RPBE predicts that the (111) face of Co2ZnGa4Ge (space group P2, monoclinic) (remark: relaxed again to a volume 8% larger than its try's) has an adsorption energy of H by RPBE of -0.19 eV.
DFT-r2SCAN predicts that Ni3Cr2Te4 (space group P4_2/m, tetragonal) has a net magnetic moment of 0.00 μB/atom.